First-principles data

- L12 TiCo3 (Pm-3m): r2SCAN total magnetic moment per atom 0.71 Bohr magnetons per atom
- impurity atom of oxygen in the Al₁₂Ga₃₆N₄₈ lattice: HSE (32% exact exchange) with Kumagai-Oba charge correction energy depth of the (+/−) defect level -0.172 eV, effective U 0.415 eV
- layered perovskite Ti₂Ca₃O₇: r2SCAN mean specific surface energy of the Wulff polyhedron 1.10 J/m², fractional area of the dominant set of symmetry-equivalent faces on the Wulff polyhedron 29 %, Wulff shape flatness 1.06
- Ir3Te2Se6 (R-3): r2SCAN mean atomic volume 21.6 Å3/atom
- GaCoY₂ (Fm-3m): r2SCAN mean atomic volume 21.5 Å3/atom
- thallium gallium selenide (TlGaSe₂) (I-4m2): HSE06+D3 total magnetic moment per atom 0.00 Bohr magnetons per atom
- Ti₃Ge₃Sb₂S (Cmme), (100) face: r2SCAN E_surf 0.78 J/m²
- BiAc₂Te (I4₁/amd): r2SCAN calculated density 8.33 g cm⁻³, formation energy with respect to competing phases -5 meV atom⁻¹, cohesive energy (E_coh) 4.46 eV/atom, total density of states (TDOS) at E_F 0.42 per eV per atom
- PdY₂Ca (Cmcm): r2SCAN maximum on-site magnetic moment 0.17 μ_B, μ_0M_s 0.13 T, absolute value of the spin polarization at E_F 9 %
- ZnLa₂O₃S (R3m): r2SCAN formation enthalpy -2.92 eV/atom
- OsLi₂O₅ (C2): r2SCAN+rVV10 total magnetic moment per atom 0.00 Bohr magnetons per atom
- Ga₅Ge₃Te₄ (Pmn2₁): r2SCAN+rVV10 energy of exfoliation 18.4 meV/Å², non-dispersion part of the exfoliation energy 4.9 meV/Å²
- ThPa3 (Pm-3m), (110) surface: PBE E_surf 1.53 J/m²
- selenium in 7-micron silicon with a doping level of 3E15/cm³: VASP (PBE, full mesh) E_t − E_v of the first level 0.382 eV, E_CBM − E(last level) 0.433 eV, log₁₀ J_d -16.9 A/cm²
- NiCoSb (Cmcm): r2SCAN mean atomic volume 14.1 Å3/atom
- MoTi₂Sb₂ (I4/mmm): r2SCAN calculated density 6.80 g cm⁻³, formation energy with respect to competing phases 147 meV atom⁻¹, cohesive energy (E_coh) 4.32 eV/atom, total density of states (TDOS) at E_F 0.63 per eV per atom